First-principles data

Task: estimate the PET-OMat-S (machine-learned potential) result for trigonal Ga2Al2N3Sb in P3m1.
Answer: volume per atom 14.9 A^3/atom